When the initial uptake of MoCl5 after the inhibitor 3-hexyne (100 Pa; a layer with a one-molecule gap in each cell wherever it stays) on bare Mo(110) surface relative to amorphous TiO<sub>2</sub> with 4.1 OH nm⁻² (precursor pressure at the surface 10 Pa) is calculated with transition-state theory on optB88-vdW//r2SCAN+rVV10 (no better than guessing on published processes) (remark: r2SCAN+rVV10 missed its lab check on sticking probabilities; first steps on ideal surfaces, not a film's selectivity; one patch of a glass that a learned potential made; this approach missed its lab check on selectivity; uptake on Mo(110) may be too high; uptake on TiO2 is rough), the log10 of the uptake rate on Mo(110) over that on TiO2 (250 °C) is 0.0, the log10 of the uptake rate on Mo(110) over that on TiO2 (400 °C) is 0.2 and the log10 of the uptake rate on Mo(110) over that on TiO2 (550 °C) is 0.8.